At the r2SCAN level, TiSe (Pnma) shows a dNN(Ti–Se) of 2.53 Å.
At the r2SCAN with HSE06 band edges level, antisite Te on the Sn sublattice (Te_Sn) in O6SnSrTe (No. 149) (remark: further charges may be stable) shows a charge-state transition level (2+/0) referenced to the VBM of 2.73 eV and a charge-state transition level (2+/0) under the CBM of 1.86 eV.
According to r2SCAN, the (111) eta-CFe6W6 surface (C-terminated, with 3 Fe beneath) has a vacuum work function of 4.32 eV.
According to r2SCAN+rVV10, the (001) surface of Y5Bi4Se (I4/m) (ending in Y5Bi4Se over Y5Bi4Se) has a vacuum work function of 3.57 eV.